Formula, Symmetry, System, Functional, Remark, Result
dimagnesium silicate, I-42d, -, r²SCAN, -, net magnetic moment μ 0.00 μB/atom
Ba3O9Ti4, C2, -, r2SCAN+U, not an altermagnet, current spin polarization along the optimal direction 0.00 %; largest altermagnetic splitting between spin-up and spin-down bands 0.00 eV; mean altermagnetic band splitting 0.000 eV
Ba3O5Zr, C2/c, -, r²SCAN, -, ρ_calc 5.95 g/cc; E_hull (compound itself excluded from the hull) 7 meV per atom; crystal binding energy relative to isolated atoms 6.12 eV/atom
BIn2, P21/m, -, PBEsol, -, net magnetic moment μ 0.00 μB/atom
Co3SiTa2, P63/mmc, "double counting: fixed, bands: pbesol, kelvin: 600", PBEsol+DMFT at 600 K with a fixed double counting, -, magnetic-ion PDOS normalized to the total DOS at the poorer DMFT gap edge (0 when the gap is absent or determined by a wide band) 0.00 %
Cr2RuS5, C2/c, -, r2SCAN+rVV10, -, ρ_calc 4.72 g/cc; E_hull (compound itself excluded from the hull) 120 meV per atom; crystal binding energy relative to isolated atoms 4.52 eV/atom; DOS at the Fermi level 0.03 per eV per atom
Nb3V2Ge, C2/c, -, r²SCAN, -, E_hull (compound itself excluded from the hull) 29 meV per atom; crystal binding energy relative to isolated atoms 5.68 eV/atom; DOS at the Fermi level 0.88 per eV per atom
HfVPd6, Fm-3m, -, r²SCAN, -, ρ_calc 11.82 g/cc; crystal binding energy relative to isolated atoms 5.03 eV/atom; DOS at the Fermi level 0.365 per eV per atom
B4Mo4Ru, C2/m, -, r²SCAN, -, net magnetic moment μ 0.00 μB/atom
CoGd, I41/amd, (001) surface plane, r²SCAN, -, surface energy γ 0.70 J m-2
Co3IrO6, Ia-3, -, r²SCAN, the magnetic order is undecided, net magnetic moment μ 0.00 μB/atom
Ag2CrV3S8, R3m, -, r2SCAN+rVV10, -, formation energy per atom -0.88 eV/atom